crystal & symmetry & system & theory & result & lab value \\
\hline
Hg₂ZnS₂Se & #156 & (11-20) face, 10.4 Å film & PBE & E_vac − E_CBM 4.78 eV & - \\
ScSn3 & P63/mmc & (0001) surface, 5.6 Å film & PBEsol & surface energy γ 0.48 J m-2 & - \\
CdI2-type tin diselenide & - & two-dimensional (2D) nanosheet, 1 layer & PBE+D3 & ionization potential 6.23 eV & - \\
TiCoNi₂Al₂ & #38 & neutral missing Ni atom (next to 6 Al, 2 Co, 4 Ni and 2 Ti), 24-atom cell & PBE & density of electronic states g(E) within roughly 0.4 eV on either side of the Fermi level 0.642 states/eV per atom & - \\
ordered LiBiSe₁.₅S₀.₅ & #44 & (100) face, 8.4 Å film & PBE0@PBE & theoretical minimum direct band gap 1.854 eV & - \\
B₂PSb & #156 & - & HSE06@PBE & theoretical largest energy gap near the Fermi level 0.945 eV; theoretical highest occupied to lowest unoccupied eigenvalue gap 0.945 eV & - \\
AgBiOTe & #129 & (100) face, 6.1 Å film & PBEsol & surface energy γ 0.58 J m-2 & - \\
ordered TiSi₀.₅Ge₀.₅ & #47 & Zn-for-Si substitution, 1 in 8 & PBEsol & unit cell dimension a 3.662 angstrom; unit cell dimension b 3.786 angstrom; c lattice constant 4.274 angstrom; average distance from the dopant site to its 12 nearest neighbors 2.762 angstrom; relative change in mean atomic volume -0.235 % & - \\
Mo₂C (dimolybdenum carbide) & #60 & (001) face, 10.4 Å film & PBE & vacuum work function 3.21 eV & Mo2C (phase not stated): work function = 4.74 eV \\
InN (indium nitride) & - & (11-20) face, 7.2 Å film & PBE & theoretical energy gap 0.53 eV & bulk InN (P63mc): band gap = 0.67 eV (direct) \\
W₃AlMo₂N₆ & #8 & - & PBE & density of electronic states g(E) within roughly 0.4 eV on either side of the Fermi level 0.327 states/eV per atom & - \\
Se & P3121 & Bi substituting for Se, under -2.25% of biaxial strain in the (0001) plane, 1 in 27 & LDA & substitution energy 0.02 eV & - \\